formula, space group, system, expt., functional, result
Fe15Co12Cu2Ga3, P4/mmm, -, -, DFT (r2SCAN), density 8.42 g/cm³; energy above competing phases 54 meV/atom; cohesive energy 4.62 eV/atom; states at Fermi level 0.32 per eV per atom
Bi₄Cu₈O₄S₇, "I4̄m2, tetragonal", -, -, r2SCAN+rVV10, density 7.44 g/cm³; energy above competing phases 10 meV/atom; cohesive energy 3.95 eV/atom; states at Fermi level 0.27 per eV per atom
Ga₂O₅Zn₂, "Cmcm, orthorhombic", -, -, DFT (r2SCAN), density 5.81 g/cm³; cohesive energy 4.36 eV/atom
O₇PbSm₂Zr, "Ama2, orthorhombic", -, -, DFT (r2SCAN), density 7.74 g/cm³; energy above competing phases 33 meV/atom
AuTiW₂, "P4/nmm, tetragonal", -, -, DFT (r2SCAN), density 15.67 g/cm³; energy above competing phases 19 meV/atom; cohesive energy 6.24 eV/atom; states at Fermi level 0.38 per eV per atom
Bi₃KLaSb₂Ti₃, "C2/m, monoclinic", -, -, r2SCAN+rVV10, density 7.36 g/cm³; cohesive energy 3.97 eV/atom; states at Fermi level 0.60 per eV per atom
CaMgTe₂, "R3̄m, rhombohedral", -, -, r2SCAN+rVV10, density 4.59 g/cm³; energy above competing phases 34 meV/atom; cohesive energy 3.70 eV/atom
hexagonal perovskite BaNiO₃, -, -, -, r2SCAN+U, density 6.13 g/cm³; energy above competing phases -70 meV/atom
BrCSc₂, "P6₃/mmc, hexagonal", -, -, DFT (r2SCAN), density 4.44 g/cm³; energy above competing phases -17 meV/atom; cohesive energy 5.44 eV/atom; states at Fermi level 0.57 per eV per atom
Al₅CuO₉, "P3̄, trigonal", -, -, DFT (r2SCAN), density 4.38 g/cm³; energy above competing phases 31 meV/atom; cohesive energy 5.99 eV/atom
NiCrO2, P21/m, -, -, DFT (r2SCAN), density 5.50 g/cm³; energy above competing phases 106 meV/atom; cohesive energy 5.16 eV/atom
ZrRu3Al2, Cmmm, -, -, DFT (r2SCAN), density 8.48 g/cm³; energy above competing phases 13 meV/atom; cohesive energy 6.01 eV/atom; states at Fermi level 0.55 per eV per atom
C₁₈Nb₆O₂Zr₁₃, "R3̄m, rhombohedral", -, -, DFT (r2SCAN), density 6.85 g/cm³; energy above competing phases 36 meV/atom; cohesive energy 7.63 eV/atom; states at Fermi level 0.23 per eV per atom
Al₂C₅Cd₂Ti₉Tl₂, "P3m1, trigonal", -, -, r2SCAN+rVV10, density 6.61 g/cm³; energy above competing phases 49 meV/atom; cohesive energy 5.55 eV/atom; states at Fermi level 0.41 per eV per atom
Mg₂N₃V, "Cmc2₁, orthorhombic", -, -, r2SCAN+rVV10, density 3.30 g/cm³; energy above competing phases -97 meV/atom; cohesive energy 5.03 eV/atom
half-Heusler CoSbV, -, -, -, DFT (r2SCAN), density 7.84 g/cm³; energy above competing phases 53 meV/atom; cohesive energy 4.16 eV/atom; states at Fermi level 0.96 per eV per atom
InMg₂O₆Ta, "R3, rhombohedral", -, -, DFT (r2SCAN), density 6.53 g/cm³; energy above competing phases 21 meV/atom; cohesive energy 5.85 eV/atom
Ba2CdIn, Fm-3m, -, -, DFT (r2SCAN), density 5.43 g/cm³; energy above competing phases 14 meV/atom; cohesive energy 2.33 eV/atom; states at Fermi level 0.89 per eV per atom
Rh5Ge2Bi, Pbam, -, -, r2SCAN+rVV10, density 11.64 g/cm³; energy above competing phases 163 meV/atom; cohesive energy 5.22 eV/atom; states at Fermi level 0.41 per eV per atom
AgHgLiS₄Sn, "I4̄, tetragonal", -, -, DFT (r2SCAN), density 4.91 g/cm³; energy above competing phases -2 meV/atom; cohesive energy 3.09 eV/atom
NiPtTi₂, "P2₁/m, monoclinic", nonmagnetic calculation, -, DFT (r2SCAN), density 10.06 g/cm³; cohesive energy 5.62 eV/atom; states at Fermi level 0.859 per eV per atom
CoLi₂O₃, "C2/m, monoclinic", -, -, r2SCAN+U, density 4.20 g/cm³; energy above competing phases -10 meV/atom
B₃LiNa₂Si₃, "P6₃/mcm, hexagonal", -, -, DFT (r2SCAN), density 2.05 g/cm³; energy above competing phases 100 meV/atom; cohesive energy 4.09 eV/atom; states at Fermi level 0.08 per eV per atom
CuGaHfS₃, "Cmcm, orthorhombic", -, -, r2SCAN+rVV10, density 5.87 g/cm³; energy above competing phases 145 meV/atom; cohesive energy 4.87 eV/atom
LiBiO2(OH)2, C2/c, -, -, r2SCAN+D4, density 5.55 g/cm³
CsF₄Gd, "Cmcm, orthorhombic", -, -, DFT (r2SCAN), density 4.37 g/cm³; energy above competing phases 71 meV/atom; cohesive energy 5.24 eV/atom
In₄N₁₃P₃Si₃, "P4̄3n, cubic", -, -, DFT (r2SCAN), density 4.65 g/cm³; energy above competing phases -59 meV/atom; cohesive energy 4.86 eV/atom
BInO₃, "P6̄2c, hexagonal", -, -, DFT (r2SCAN), density 5.12 g/cm³; energy above competing phases 68 meV/atom; cohesive energy 5.64 eV/atom
Ga₂O₉Y₄, "P2₁/c, monoclinic", -, -, DFT (r2SCAN), density 5.05 g/cm³; energy above competing phases 29 meV/atom; cohesive energy 6.46 eV/atom
AlO₄Ta, "P3₁21, trigonal", -, "AlO4Ta (alumotantite, Pbcn): density 7.47 g/cm³", DFT (r2SCAN), density 4.06 g/cm³; energy above competing phases 143 meV/atom; cohesive energy 6.88 eV/atom
MnN, F-43m, -, -, r2SCAN+rVV10, density 5.27 g/cm³; cohesive energy 4.62 eV/atom; states at Fermi level 0.704 per eV per atom
Ca2ZrO4, Pbam, -, -, DFT (r2SCAN), density 4.23 g/cm³; energy above competing phases -7 meV/atom; cohesive energy 6.52 eV/atom